DFT results

dried amorphous SiO2, with strained, exposed Si and 1.4 free OH per nm², surface Si atom (bonded to 3 O, and to C of the adsorbate; 1.3 Å below the adsorbate-free surface's top heavy atom) beside reacted CF2 (inserted into a surface Si-O bond), coverage 0.69 per nm²
functional: r2SCAN on r2SCAN+rVV10 geometries
remark: one small patch, and a learned potential made the glass; the surface is metastable, as it has a lower form; other products may be lower
ground-state partial charge on Si from Bader analysis: 3.09 e
Bader charge on Si in the core-hole state, including the charge of the hole: 2.92 e